First-principles data

| crystal | symmetry | system | method | result |
|---|---|---|---|---|
| Pt2 S2 Te4 Zr1 | P3m1 | +2.25% biaxial strain in the (0001) plane, other dimensions held | HSE06 | calculated electronic band gap 0.00 eV |
| Ca2 Mg1 Pd2 | Immm | - | r2SCAN+D3(BJ)-ATM | cell volume per atom 22.3 Å³ per atom |